Relaxed structures from a DFT study of Ru substituting for Si at the coincidence interface of Si-terminated CoSi2(111) with Ti(0001)

They can include metastable forms and reference structures, such as a clean host or a free molecule. Learned potentials proposed many of the starting structures, and made any amorphous part.

A periodic cell (Co35RuSi69Ti48), relaxed in r2SCAN with the first 33 atoms held:
153
Lattice="9.3964 3.255 0 -7.5171 6.51 0 0 0 24.5495" pbc="T T T"
Ti -2.582 3.976 19.993
Ti -0.262 5.551 19.993
Ti -2.786 6.772 19.993
Ti 3.938 2.813 20.149
Ti 2.344 4.962 20.149
Ti 5.002 5.268 20.149
Ti 0.181 2.94 20.342
Ti -5.064 4.898 20.342
Ti -0.746 8.461 20.342
Ti 1.876 1.006 20.948
Ti 7.598 4.386 20.948
Ti 1.81 7.652 20.948
Si 1.96 3.298 22.224
Si 5.571 3.313 22.224
Si 3.753 6.433 22.224
Si 0.003 0.008 22.316
Si -1.723 3.297 22.284
Si -3.803 6.368 22.284
Si -0.104 6.634 22.284
Co 3.776 2.086 22.809
Co -1.877 5.433 22.825
Co 1.795 5.466 22.809
Co 5.712 5.491 22.809
Co 0.103 2.148 22.915
Co -5.711 5.361 22.915
Co -0.022 8.79 22.915
Si -3.765 4.341 23.73
Si 0.013 4.343 23.73
Si 3.761 4.348 23.66
Si -1.878 7.614 23.73
Si 1.922 1.044 23.759
Si 7.541 4.407 23.759
Si 1.82 7.592 23.759
Si 3.765 2.173 0.642
Si -1.881 5.44 0.641
Si 1.865 5.437 0.642
Si 5.644 5.451 0.643
Si 0.024 2.189 0.684
Si -5.646 5.416 0.686
Si -0.015 8.712 0.684
Co -3.755 4.355 1.447
Co -0.006 4.36 1.444
Co 3.757 4.355 1.377
Co -1.883 7.605 1.446
Co 1.901 1.094 1.455
Co 7.51 4.379 1.455
Co 1.862 7.59 1.456
Si -0.002 0.014 2.194
Si -1.882 3.284 2.232
Si 1.882 3.276 2.212
Si 5.629 3.275 2.21
Si -3.75 6.519 2.232
Si -0.014 6.519 2.234
Si 3.756 6.517 2.215
Si 1.88 1.112 3.748
Si -0.005 4.375 3.748
Si 3.754 4.365 3.718
Si 7.512 4.372 3.749
Si 1.871 7.613 3.749
Si -3.758 4.361 3.753
Si -1.892 7.617 3.75
Co -0.001 0.024 4.478
Co -1.878 3.28 4.536
Co 1.871 3.281 4.515
Co 5.635 3.284 4.511
Co -3.773 6.532 4.538
Co -0.009 6.542 4.539
Co 3.753 6.534 4.52
Si -0.004 2.198 5.294
Si 3.755 2.201 5.275
Si -5.64 5.444 5.306
Si 1.872 5.447 5.285
Si -1.888 5.452 5.277
Si 5.63 5.454 5.288
Si -0.011 8.708 5.294
Si -0.003 0.024 6.699
Si -1.885 3.291 6.827
Si 1.855 3.267 6.809
Si 5.656 3.303 6.803
Si -3.781 6.544 6.831
Si -0.016 6.554 6.828
Si 3.735 6.554 6.812
Co -0.023 2.157 7.631
Co 3.784 2.245 7.576
Co 1.867 5.418 7.597
Co -1.901 5.469 7.58
Co 5.597 5.485 7.598
Co 0.021 8.736 7.631
Co -5.672 5.46 7.655
Si -0.02 4.347 8.339
Si 1.985 1.184 8.353
Si -3.783 4.362 8.393
Si 3.764 4.4 8.402
Si 7.387 4.442 8.391
Si 1.858 7.508 8.367
Si -1.879 7.659 8.357
Ru -0.013 0.031 9.179
Si 3.789 2.302 9.842
Si -1.904 5.424 9.796
Si 1.895 5.458 9.853
Si 5.619 5.454 9.921
Si -0.04 2.295 9.977
Si -5.592 5.342 9.991
Si -0.135 8.762 9.967
Co 1.898 1.155 10.722
Co -0.055 4.398 10.664
Co -1.941 7.743 10.714
Co -3.714 4.345 10.777
Co 7.474 4.344 10.847
Co 3.751 4.415 10.804
Co 1.858 7.605 10.832
Si -3.7 6.55 11.028
Si -0.111 6.586 11.05
Si 1.927 3.309 11.267
Si -1.881 3.246 11.454
Si 3.753 6.57 11.584
Ti 0.042 0.067 11.775
Si 5.562 3.418 11.832
Ti 1.382 5.464 12.576
Ti -1.834 5.572 12.648
Ti 3.655 1.785 12.792
Ti -4.976 5.663 12.884
Ti 0.243 2.86 13.006
Ti -0.334 8.211 12.961
Ti -3.697 3.233 13.409
Ti 3.578 4.494 13.434
Ti 7.426 4.447 13.569
Ti 2.444 7.609 13.652
Ti 0.608 0.49 14.291
Ti 5.227 3.105 14.777
Ti -1.947 6.987 15.092
Ti -1.294 4.062 15.153
Ti 0.664 6.197 15.159
Ti 1.646 3.586 15.404
Ti -4.007 5.103 15.421
Ti 3 1.383 15.599
Ti 0.235 9.039 15.631
Ti 3.488 6.189 15.654
Ti 6.176 5.348 15.916
Ti -0.103 1.579 16.423
Ti 2.845 8.863 16.418
Ti 3.671 4.329 17.45
Ti 0.692 4.774 17.503
Ti -2.076 5.566 17.533
Ti 4.971 1.922 17.578
Ti 5.128 6.868 17.804
Ti -1.393 2.97 17.94
Ti -0.071 7.426 17.91
Ti -4.627 6.417 18.041
Ti 1.967 2.342 18.164
Ti 6.781 3.874 18.239
Ti 2.466 6.952 18.324
Ti 0.033 0.054 18.995

A periodic cell (Co35Si70Ti48), relaxed in r2SCAN with the first 33 atoms held:
153
Lattice="9.3964 3.255 0 -7.5171 6.51 0 0 0 24.5495" pbc="T T T"
Ti -2.582 3.976 19.993
Ti -0.262 5.551 19.993
Ti -2.786 6.772 19.993
Ti 3.938 2.813 20.149
Ti 2.344 4.962 20.149
Ti 5.002 5.268 20.149
Ti 0.181 2.94 20.342
Ti -5.064 4.898 20.342
Ti -0.746 8.461 20.342
Ti 1.876 1.006 20.948
Ti 7.598 4.386 20.948
Ti 1.81 7.652 20.948
Si 1.96 3.298 22.224
Si 5.571 3.313 22.224
Si 3.753 6.433 22.224
Si 0.003 0.008 22.316
Si -1.723 3.297 22.284
Si -3.803 6.368 22.284
Si -0.104 6.634 22.284
Co 3.776 2.086 22.809
Co -1.877 5.433 22.825
Co 1.795 5.466 22.809
Co 5.712 5.491 22.809
Co 0.103 2.148 22.915
Co -5.711 5.361 22.915
Co -0.022 8.79 22.915
Si -3.765 4.341 23.73
Si 0.013 4.343 23.73
Si 3.761 4.348 23.66
Si -1.878 7.614 23.73
Si 1.922 1.044 23.759
Si 7.541 4.407 23.759
Si 1.82 7.592 23.759
Si 3.777 2.178 0.64
Si -1.874 5.445 0.643
Si 1.873 5.436 0.641
Si 5.647 5.455 0.642
Si 0.031 2.199 0.685
Si -5.638 5.418 0.685
Si -0.01 8.714 0.685
Co 1.915 1.103 1.446
Co -3.748 4.358 1.449
Co 3.767 4.356 1.385
Co 7.514 4.386 1.448
Co 0.001 4.37 1.453
Co -1.874 7.61 1.452
Co 1.87 7.587 1.451
Si 0.008 0.019 2.162
Si -1.873 3.291 2.236
Si 1.891 3.281 2.217
Si 5.642 3.28 2.22
Si -3.739 6.523 2.233
Si 3.766 6.518 2.221
Si -0.004 6.527 2.251
Si 1.907 1.123 3.733
Si 3.777 4.367 3.728
Si 7.535 4.389 3.738
Si 1.891 7.616 3.74
Si -3.739 4.364 3.753
Si 0.013 4.397 3.758
Si -1.874 7.626 3.754
Co 0.025 0.034 4.424
Co -1.858 3.289 4.546
Co 1.884 3.283 4.527
Co 5.681 3.297 4.533
Co -3.76 6.536 4.541
Co 3.767 6.539 4.531
Co 0.015 6.574 4.572
Si 3.787 2.215 5.247
Si 0.009 2.212 5.296
Si -5.617 5.444 5.3
Si -1.867 5.462 5.279
Si 1.889 5.452 5.292
Si 5.648 5.469 5.303
Si 0.025 8.73 5.328
Si 0.043 0.044 6.58
Si -1.867 3.304 6.835
Si 1.877 3.27 6.808
Si 5.739 3.339 6.827
Si -3.752 6.546 6.821
Si 3.735 6.56 6.823
Si 0.023 6.594 6.859
Co 3.875 2.268 7.532
Co 1.869 5.4 7.613
Co -1.87 5.502 7.589
Co 5.61 5.522 7.623
Co -0.023 2.08 7.69
Co -5.723 5.497 7.701
Co 0.19 8.843 7.766
Si 2.093 1.243 8.261
Si -0.02 4.333 8.346
Si -3.773 4.396 8.395
Si 3.781 4.401 8.392
Si 1.891 7.445 8.449
Si -1.803 7.702 8.368
Si 7.346 4.497 8.526
Si 0.132 0.084 8.991
Si 3.784 2.283 9.815
Si -1.923 5.44 9.807
Si 1.868 5.409 9.882
Si -0.175 2.272 10.015
Si -5.639 5.262 10.015
Si 5.548 5.471 9.963
Si -0.064 8.822 10.061
Co 1.794 1.097 10.558
Co -0.092 4.38 10.662
Co -1.947 7.746 10.704
Co -3.745 4.354 10.772
Co 3.706 4.353 10.778
Co 1.84 7.551 10.884
Co 7.368 4.403 11
Si -3.74 6.573 11
Si -0.135 6.564 11.069
Si 1.874 3.251 11.218
Si -1.918 3.313 11.51
Si 3.727 6.48 11.608
Ti 0.004 0.048 11.693
Si 5.488 3.402 11.921
Ti 1.318 5.39 12.614
Ti -1.889 5.615 12.677
Ti 3.561 1.792 12.781
Ti -5.062 5.626 12.8
Ti -0.344 8.21 12.947
Ti 0.212 2.774 12.979
Ti 5.672 6.46 13.407
Ti 3.543 4.496 13.488
Ti 7.397 4.407 13.624
Ti 2.414 7.555 13.647
Ti 0.562 0.426 14.277
Ti 5.174 3.086 14.797
Ti -1.344 4.032 15.113
Ti -1.961 6.981 15.123
Ti 0.62 6.17 15.181
Ti 1.591 3.557 15.405
Ti -4.052 5.094 15.37
Ti 2.953 1.364 15.576
Ti 0.197 8.998 15.646
Ti 3.435 6.185 15.691
Ti 6.125 5.341 15.933
Ti -0.142 1.543 16.416
Ti 2.816 8.836 16.429
Ti 3.639 4.309 17.45
Ti 0.675 4.753 17.517
Ti -2.094 5.528 17.527
Ti 4.943 1.905 17.576
Ti 5.102 6.866 17.804
Ti -1.4 2.941 17.941
Ti -0.099 7.407 17.91
Ti -4.622 6.399 18.012
Ti 1.941 2.305 18.169
Ti 6.766 3.852 18.235
Ti 2.445 6.948 18.345
Ti 0.024 0.051 19.002

A slab (Co35RuSi69Ti48, net moment 16.5 μB), relaxed in r2SCAN with the first 33 atoms held:
153
Lattice="9.3964 3.255 0 -7.5171 6.51 0 0 0 35.7" pbc="T T F"
Ti -2.58 3.977 13.349
Ti -0.26 5.552 13.349
Ti -2.784 6.773 13.349
Ti 3.94 2.814 13.506
Ti 2.346 4.963 13.506
Ti 5.004 5.27 13.506
Ti 0.183 2.941 13.698
Ti -5.062 4.899 13.698
Ti -0.744 8.462 13.698
Ti 1.878 1.007 14.305
Ti 7.6 4.387 14.305
Ti 1.812 7.653 14.305
Si -1.721 3.299 15.64
Si 1.962 3.299 15.58
Si 5.573 3.314 15.58
Si -3.801 6.369 15.64
Si 3.755 6.434 15.58
Si -0.102 6.635 15.64
Si 0.005 0.009 15.672
Co 3.778 2.088 16.165
Co -1.875 5.434 16.181
Co 1.797 5.467 16.165
Co 5.714 5.493 16.165
Co 0.105 2.149 16.272
Co -5.709 5.362 16.272
Co -0.02 8.791 16.272
Si 3.763 4.349 17.016
Si 1.924 1.046 17.115
Si -3.763 4.343 17.086
Si 0.015 4.344 17.086
Si 7.544 4.408 17.115
Si -1.876 7.615 17.086
Si 1.822 7.593 17.115
Ti 4.747 1.67 6.501
Ti 3.763 4.35 6.507
Ti 0.95 4.835 6.5
Ti -1.878 5.434 6.534
Ti 5.586 6.541 6.499
Ti 1.88 2.11 6.627
Ti -0.954 2.664 6.59
Ti 6.644 3.841 6.628
Ti -4.739 6.021 6.591
Ti 2.762 7.1 6.627
Ti 0.062 7.62 6.59
Ti 0.002 0.011 6.835
Ti -2.208 3.785 8.725
Ti -0.284 5.972 8.725
Ti -3.14 6.545 8.727
Ti 6.264 2.177 8.762
Ti 3.416 2.728 8.751
Ti 0.628 3.268 8.762
Ti -5.005 4.348 8.763
Ti 5.339 4.861 8.752
Ti 2.53 5.459 8.751
Ti 1.552 0.588 9.028
Ti 8.123 4.316 9.029
Ti 1.608 8.143 9.026
Ti 4.793 1.746 11.082
Ti 3.762 4.35 11.1
Ti 0.992 4.761 11.082
Ti -1.876 5.434 11.13
Ti 5.502 6.546 11.082
Ti -0.971 2.746 11.265
Ti -4.658 5.998 11.268
Ti 0 7.563 11.265
Ti 1.92 2.114 11.479
Ti 6.621 3.874 11.48
Ti 2.745 7.063 11.48
Ti 0.004 0.012 12.129
Si 3.77 2.167 18.547
Si -1.873 5.435 18.545
Si 1.874 5.435 18.545
Si 5.65 5.445 18.544
Si 0.031 2.179 18.591
Si -5.643 5.414 18.591
Si -0.008 8.707 18.591
Co 3.765 4.349 19.282
Co -3.75 4.35 19.347
Co 0.007 4.354 19.347
Co 1.906 1.087 19.365
Co 7.516 4.368 19.36
Co -1.877 7.598 19.351
Co 1.868 7.588 19.363
Si 0.004 0.007 20.122
Si -1.873 3.276 20.103
Si 1.893 3.267 20.117
Si 5.636 3.265 20.117
Si -3.743 6.51 20.136
Si -0.006 6.512 20.132
Si 3.763 6.511 20.114
Si 3.765 4.348 21.62
Si -3.752 4.353 21.65
Si 0.018 4.35 21.649
Si 1.893 1.089 21.663
Si 7.522 4.345 21.654
Si -1.874 7.607 21.658
Si 1.884 7.603 21.663
Co 0.004 0.011 22.422
Co -1.867 3.264 22.387
Co 1.896 3.262 22.423
Co 5.638 3.266 22.423
Co -3.75 6.517 22.44
Co 0.005 6.516 22.431
Co 3.769 6.514 22.415
Si 0.019 2.176 23.182
Si 3.768 2.177 23.197
Si -5.636 5.433 23.181
Si -1.873 5.439 23.187
Si 1.893 5.431 23.177
Si 5.639 5.428 23.18
Si 0.001 8.686 23.18
Si -1.869 3.263 24.617
Si -0.011 0.014 24.715
Si 1.899 3.245 24.722
Si 5.628 3.263 24.722
Si -3.738 6.531 24.731
Si 0.013 6.494 24.723
Si 3.788 6.531 24.713
Co -0.016 2.195 25.498
Co 3.769 2.177 25.525
Co -1.871 5.399 25.503
Co 1.947 5.435 25.485
Co 5.677 5.446 25.497
Co -5.66 5.476 25.489
Co -0.016 8.636 25.488
Si 7.524 4.223 26.195
Si -3.853 4.409 26.198
Si 0.119 4.404 26.196
Si 1.889 7.6 26.245
Si 1.873 1.113 26.293
Si 3.797 4.348 26.292
Si -1.881 7.575 26.295
Ru -1.869 3.259 27.095
Si 0.09 2.131 27.849
Si 3.769 2.175 27.828
Si -5.627 5.445 27.804
Si 1.903 5.423 27.803
Si 5.569 5.384 27.847
Si -1.871 5.522 27.849
Si -0.004 8.678 27.804
Co 7.525 4.317 28.51
Co -3.77 4.36 28.513
Co 0.036 4.357 28.509
Co 1.889 7.6 28.523
Co 1.88 1.107 28.634
Co 3.79 4.344 28.633
Co -1.88 7.582 28.637
Si 5.667 3.211 29.24
Si 1.924 3.302 29.239
Si -3.803 6.524 29.242
Si 0.066 6.537 29.191
Si 3.722 6.555 29.192
Si 1.88 9.71 29.192

A slab (Co35RuSi69Ti48, net moment 16.5 μB), relaxed in r2SCAN with the first 33 atoms held:
153
Lattice="9.3964 3.255 0 -7.5171 6.51 0 0 0 35.7" pbc="T T F"
Ti -2.58 3.977 13.349
Ti -0.26 5.552 13.349
Ti -2.784 6.773 13.349
Ti 3.94 2.814 13.506
Ti 2.346 4.963 13.506
Ti 5.004 5.27 13.506
Ti 0.183 2.941 13.698
Ti -5.062 4.899 13.698
Ti -0.744 8.462 13.698
Ti 1.878 1.007 14.305
Ti 7.6 4.387 14.305
Ti 1.812 7.653 14.305
Si -1.721 3.299 15.64
Si 1.962 3.299 15.58
Si 5.573 3.314 15.58
Si -3.801 6.369 15.64
Si 3.755 6.434 15.58
Si -0.102 6.635 15.64
Si 0.005 0.009 15.672
Co 3.778 2.088 16.165
Co -1.875 5.434 16.181
Co 1.797 5.467 16.165
Co 5.714 5.493 16.165
Co 0.105 2.149 16.272
Co -5.709 5.362 16.272
Co -0.02 8.791 16.272
Si 3.763 4.349 17.016
Si 1.924 1.046 17.115
Si -3.763 4.343 17.086
Si 0.015 4.344 17.086
Si 7.544 4.408 17.115
Si -1.876 7.615 17.086
Si 1.822 7.593 17.115
Ti 4.749 1.664 6.499
Ti 3.766 4.344 6.507
Ti 0.953 4.829 6.499
Ti -1.875 5.427 6.533
Ti 5.59 6.535 6.5
Ti 1.883 2.104 6.627
Ti -0.952 2.657 6.592
Ti 6.646 3.834 6.629
Ti -4.737 6.016 6.59
Ti 2.764 7.094 6.625
Ti 0.063 7.612 6.587
Ti 0.004 0.005 6.834
Ti -2.204 3.779 8.726
Ti 2.534 5.453 8.749
Ti -0.282 5.965 8.724
Ti -3.138 6.539 8.726
Ti 6.266 2.17 8.762
Ti 3.419 2.722 8.751
Ti 0.632 3.262 8.763
Ti -5.003 4.343 8.762
Ti 5.342 4.856 8.753
Ti 1.554 0.582 9.027
Ti 8.125 4.309 9.032
Ti 1.609 8.136 9.023
Ti 4.793 1.743 11.082
Ti 3.763 4.35 11.1
Ti 0.992 4.758 11.081
Ti -1.875 5.433 11.129
Ti 5.502 6.545 11.083
Ti -0.971 2.745 11.265
Ti -4.656 5.997 11.267
Ti 0.001 7.562 11.266
Ti 1.921 2.112 11.478
Ti 6.619 3.872 11.481
Ti 2.746 7.063 11.479
Ti 0.004 0.01 12.129
Si 3.769 2.168 18.543
Si -1.87 5.436 18.542
Si 1.871 5.433 18.543
Si 5.65 5.441 18.541
Si 0.03 2.182 18.588
Si -5.645 5.415 18.588
Si -0.008 8.707 18.592
Co -3.747 4.349 19.33
Co 3.766 4.347 19.287
Co 1.903 1.086 19.37
Co 0.003 4.357 19.356
Co 7.515 4.374 19.367
Co -1.879 7.597 19.353
Co 1.871 7.588 19.366
Si -0.001 0.01 20.123
Si -1.859 3.272 20.138
Si 1.892 3.268 20.105
Si 5.638 3.262 20.116
Si -3.744 6.525 20.139
Si -0.002 6.517 20.136
Si 3.752 6.503 20.119
Si -3.752 4.345 21.544
Si 3.757 4.35 21.619
Si 1.895 1.099 21.662
Si 0.012 4.342 21.656
Si 7.52 4.362 21.658
Si -1.881 7.595 21.653
Si 1.893 7.603 21.658
Co -0.02 0.029 22.428
Co 5.636 3.232 22.422
Co 1.892 3.266 22.409
Co 0.036 6.535 22.44
Co 3.775 6.512 22.442
Co -1.875 3.274 22.458
Co -3.758 6.505 22.46
Si 0.01 2.187 23.19
Si 3.759 2.172 23.186
Si 5.644 5.311 23.153
Si 1.893 5.429 23.187
Si -5.738 5.486 23.158
Si -1.771 5.496 23.164
Si 0.003 8.692 23.196
Ru -3.754 4.341 23.928
Si 1.885 3.26 24.716
Si -1.788 3.209 24.825
Si 5.654 3.307 24.761
Si -7.477 6.483 24.763
Si -0.041 6.501 24.769
Si 3.675 6.467 24.816
Si -3.751 6.612 24.823
Co 0.048 2.141 25.503
Co 3.773 2.227 25.5
Co -5.586 5.398 25.532
Co -1.925 5.402 25.536
Co 1.835 5.409 25.502
Co 5.645 5.486 25.531
Co 0.005 8.685 25.496
Si 1.903 1.095 26.296
Si 0.003 4.324 26.298
Si 7.54 4.324 26.285
Si 3.752 4.354 26.294
Si -1.864 7.622 26.285
Si 1.861 7.596 26.285
Si 0.025 2.164 27.811
Si 3.762 2.194 27.809
Si 5.647 5.335 27.784
Si 1.868 5.417 27.811
Si -5.716 5.471 27.785
Si -1.795 5.478 27.787
Si 0.005 8.684 27.814
Co -3.754 4.343 27.892
Co 1.889 1.082 28.59
Co -0.001 4.345 28.591
Co 3.768 4.348 28.587
Co 7.525 4.344 28.579
Co -1.877 7.6 28.578
Co 1.885 7.597 28.581
Si -1.944 3.298 29.016
Si -3.753 6.436 29.017
Si 3.832 6.555 29.016
Si 1.882 3.26 29.248
Si 5.653 3.262 29.246
Si -0.003 6.524 29.248
Si 1.88 9.762 29.251

A slab (Co35RuSi69Ti48, net moment 16.5 μB), relaxed in r2SCAN with the first 33 atoms held:
153
Lattice="9.3964 3.255 0 -7.5171 6.51 0 0 0 35.7" pbc="T T F"
Ti -2.58 3.977 13.349
Ti -0.26 5.552 13.349
Ti -2.784 6.773 13.349
Ti 3.94 2.814 13.506
Ti 2.346 4.963 13.506
Ti 5.004 5.27 13.506
Ti 0.183 2.941 13.698
Ti -5.062 4.899 13.698
Ti -0.744 8.462 13.698
Ti 1.878 1.007 14.305
Ti 7.6 4.387 14.305
Ti 1.812 7.653 14.305
Si -1.721 3.299 15.64
Si 1.962 3.299 15.58
Si 5.573 3.314 15.58
Si -3.801 6.369 15.64
Si 3.755 6.434 15.58
Si -0.102 6.635 15.64
Si 0.005 0.009 15.672
Co 3.778 2.088 16.165
Co -1.875 5.434 16.181
Co 1.797 5.467 16.165
Co 5.714 5.493 16.165
Co 0.105 2.149 16.272
Co -5.709 5.362 16.272
Co -0.02 8.791 16.272
Si 3.763 4.349 17.016
Si 1.924 1.046 17.115
Si -3.763 4.343 17.086
Si 0.015 4.344 17.086
Si 7.544 4.408 17.115
Si -1.876 7.615 17.086
Si 1.822 7.593 17.115
Ti 4.751 1.663 6.5
Ti 3.767 4.342 6.508
Ti 0.954 4.828 6.5
Ti -1.874 5.427 6.533
Ti 5.591 6.534 6.501
Ti 1.884 2.103 6.629
Ti -0.95 2.657 6.593
Ti 6.648 3.833 6.629
Ti -4.735 6.014 6.59
Ti 2.766 7.093 6.625
Ti 0.066 7.612 6.588
Ti 0.006 0.004 6.836
Ti -2.203 3.779 8.727
Ti -0.281 5.965 8.724
Ti -3.136 6.538 8.726
Ti 3.42 2.721 8.752
Ti 0.633 3.262 8.765
Ti -5.002 4.341 8.762
Ti 5.344 4.854 8.754
Ti 2.534 5.453 8.751
Ti -1.25 8.68 8.761
Ti 1.555 0.581 9.028
Ti 8.127 4.31 9.031
Ti 1.611 8.135 9.023
Ti 4.795 1.743 11.082
Ti 3.764 4.348 11.101
Ti 0.992 4.759 11.082
Ti -1.874 5.433 11.129
Ti 5.504 6.543 11.082
Ti -0.971 2.744 11.266
Ti -4.654 5.995 11.267
Ti 0.003 7.561 11.266
Ti 1.92 2.112 11.479
Ti 6.622 3.872 11.481
Ti 2.748 7.063 11.479
Ti 0.005 0.01 12.13
Si 3.769 2.165 18.543
Si -1.873 5.432 18.547
Si 1.874 5.434 18.543
Si 5.65 5.446 18.546
Si 0.03 2.183 18.589
Si -5.64 5.411 18.592
Si -0.008 8.708 18.59
Co 3.765 4.346 19.28
Co -1.878 7.598 19.348
Co 1.904 1.085 19.363
Co -3.748 4.348 19.355
Co 0.006 4.355 19.35
Co 7.517 4.374 19.361
Co 1.87 7.588 19.36
Si 0.002 0.008 20.117
Si -1.87 3.276 20.133
Si 1.893 3.266 20.108
Si 5.638 3.264 20.108
Si -3.742 6.513 20.132
Si -0.005 6.516 20.127
Si 3.761 6.509 20.114
Si 3.769 4.351 21.615
Si 1.892 1.091 21.658
Si -3.748 4.345 21.658
Si 0.01 4.351 21.654
Si 7.524 4.36 21.657
Si -1.878 7.599 21.653
Si 1.892 7.603 21.657
Co 0.002 0.011 22.413
Co -1.872 3.273 22.44
Co 1.895 3.265 22.408
Co 5.644 3.261 22.404
Co -3.755 6.504 22.439
Co 0.011 6.527 22.423
Co 3.776 6.513 22.424
Si 0.02 2.175 23.174
Si 3.77 2.184 23.17
Si -5.654 5.436 23.182
Si -1.853 5.448 23.187
Si 1.88 5.428 23.172
Si 5.649 5.41 23.179
Si 0.004 8.693 23.182
Si -1.86 3.258 24.726
Si 1.889 3.263 24.716
Si 5.642 3.275 24.724
Si -7.495 6.514 24.727
Si -3.751 6.525 24.724
Si -0.002 6.507 24.734
Si 3.759 6.509 24.715
Co 0.003 2.19 25.475
Co 3.762 2.162 25.471
Co -5.628 5.426 25.5
Co -1.875 5.429 25.504
Co 1.903 5.433 25.473
Co 5.648 5.435 25.497
Co 0.007 8.688 25.474
Si 1.869 1.105 26.263
Ru -3.752 4.344 26.304
Si 3.766 4.318 26.26
Si 7.539 4.326 26.261
Si 0.034 4.356 26.266
Si -1.858 7.62 26.261
Si 1.864 7.602 26.262
Si 0.007 2.184 27.779
Si 3.76 2.165 27.776
Si -5.646 5.437 27.827
Si -1.852 5.438 27.829
Si 1.901 5.427 27.778
Si 5.649 5.408 27.825
Si 0.009 8.684 27.789
Co 7.53 4.354 28.549
Co -1.881 7.597 28.548
Co 1.882 1.086 28.555
Co -3.749 4.342 28.596
Co 3.773 4.339 28.551
Co 0.013 4.352 28.557
Co 1.894 7.593 28.55
Si 5.656 3.249 29.212
Si 1.887 3.26 29.21
Si 9.387 3.259 29.218
Si -3.756 6.53 29.249
Si 0.012 6.534 29.216
Si 3.755 6.504 29.249
Si -1.855 3.257 29.25

A slab (Co35RuSi69Ti48, net moment 11.6 μB), relaxed in r2SCAN with the first 33 atoms held:
153
Lattice="9.3964 3.255 0 -7.5171 6.51 0 0 0 35.7" pbc="T T F"
Ti -2.58 3.977 13.349
Ti -0.26 5.552 13.349
Ti -2.784 6.773 13.349
Ti 3.94 2.814 13.506
Ti 2.346 4.963 13.506
Ti 5.004 5.27 13.506
Ti 0.183 2.941 13.698
Ti -5.062 4.899 13.698
Ti -0.744 8.462 13.698
Ti 1.878 1.007 14.305
Ti 7.6 4.387 14.305
Ti 1.812 7.653 14.305
Si -1.721 3.299 15.64
Si 1.962 3.299 15.58
Si 5.573 3.314 15.58
Si -3.801 6.369 15.64
Si 3.755 6.434 15.58
Si -0.102 6.635 15.64
Si 0.005 0.009 15.672
Co 3.778 2.088 16.165
Co -1.875 5.434 16.181
Co 1.797 5.467 16.165
Co 5.714 5.493 16.165
Co 0.105 2.149 16.272
Co -5.709 5.362 16.272
Co -0.02 8.791 16.272
Si 3.763 4.349 17.016
Si 1.924 1.046 17.115
Si -3.763 4.343 17.086
Si 0.015 4.344 17.086
Si 7.544 4.408 17.115
Si -1.876 7.615 17.086
Si 1.822 7.593 17.115
Ru 0.703 9.251 5.277
Ti 5.158 1.823 6.419
Ti 2.168 2.24 6.449
Ti -3.602 3.402 6.398
Ti 3.956 4.588 6.45
Ti 1.163 4.975 6.449
Ti -0.737 2.64 6.51
Ti -1.614 5.484 6.461
Ti -4.442 6.197 6.473
Ti 2.864 7.342 6.57
Ti 6.851 3.933 6.816
Ti 0.26 0.146 7.003
Ti 0.275 7.763 6.983
Ti 3.696 2.887 8.571
Ti 0.869 3.327 8.622
Ti -1.987 3.839 8.636
Ti -4.763 4.528 8.617
Ti -2.829 6.694 8.611
Ti 2.696 5.648 8.72
Ti 5.51 5.052 8.793
Ti -0.101 5.957 8.803
Ti 1.905 0.75 8.979
Ti 6.404 2.365 9.039
Ti -1.033 1.171 9.181
Ti 1.949 8.344 9.301
Ti 5.506 6.601 11.048
Ti 4.735 1.726 11.063
Ti 3.798 4.332 11.065
Ti 1.028 4.709 11.057
Ti -1.88 5.471 11.112
Ti -1.001 2.821 11.284
Ti -4.656 6.019 11.278
Ti 0.072 7.544 11.284
Ti 1.903 2.086 11.506
Ti 6.637 3.926 11.519
Ti 2.784 6.99 11.527
Ti 9.382 3.258 12.152
Si 3.772 2.168 18.545
Si -1.874 5.433 18.546
Si 1.871 5.433 18.545
Si 5.648 5.446 18.544
Si 0.029 2.181 18.591
Si -5.642 5.413 18.591
Si -0.008 8.708 18.591
Co 3.763 4.348 19.283
Co 1.909 1.089 19.361
Co -3.748 4.348 19.351
Co 0.003 4.352 19.351
Co 7.513 4.372 19.361
Co -1.877 7.599 19.351
Co 1.867 7.584 19.361
Si 0.004 0.007 20.11
Si -1.874 3.276 20.132
Si 1.891 3.267 20.116
Si 5.635 3.267 20.115
Si -3.742 6.51 20.132
Si -0.007 6.511 20.132
Si 3.763 6.51 20.115
Si 3.764 4.349 21.622
Si 1.889 1.094 21.658
Si -3.753 4.347 21.657
Si 0.008 4.35 21.657
Si 7.521 4.353 21.658
Si -1.876 7.605 21.658
Si 1.883 7.6 21.658
Co 0.005 0.008 22.398
Co -1.871 3.264 22.431
Co 1.892 3.266 22.418
Co 5.637 3.267 22.418
Co -3.754 6.516 22.43
Co 0.004 6.519 22.43
Co 3.763 6.511 22.418
Si 0.011 2.174 23.166
Si 3.764 2.177 23.183
Si -5.638 5.429 23.166
Si -1.874 5.432 23.186
Si 1.884 5.43 23.183
Si 5.642 5.432 23.183
Si 0.004 8.692 23.167
Si 0.004 0.006 24.693
Si -1.875 3.267 24.728
Si 1.887 3.27 24.726
Si 5.635 3.26 24.725
Si -3.748 6.515 24.728
Si 0.001 6.511 24.728
Si 3.769 6.509 24.726
Co 0.004 2.176 25.464
Co 3.757 2.17 25.496
Co -5.632 5.431 25.463
Co -1.875 5.431 25.496
Co 1.883 5.44 25.497
Co 5.652 5.428 25.496
Co 0.005 8.683 25.465
Si 1.872 1.084 26.247
Si 7.533 4.336 26.248
Si 1.888 7.612 26.249
Si -3.759 4.343 26.263
Si 0.01 4.341 26.262
Si 3.764 4.344 26.25
Si -1.874 7.606 26.263
Si 0.004 2.191 27.756
Si 3.718 2.152 27.798
Si -5.621 5.423 27.753
Si -1.875 5.43 27.79
Si 5.683 5.402 27.799
Si 1.886 5.48 27.8
Si -0.008 8.677 27.755
Co 1.833 1.061 28.523
Co 3.762 4.343 28.526
Co 7.569 4.314 28.524
Co 1.888 7.657 28.526
Co -3.75 4.332 28.551
Co 0.012 4.354 28.551
Co -1.887 7.602 28.552
Si -1.875 3.265 29.174
Si 1.899 3.272 29.155
Si 5.621 3.266 29.156
Si -3.749 6.511 29.173
Si -0.001 6.511 29.176
Si 3.77 6.491 29.157
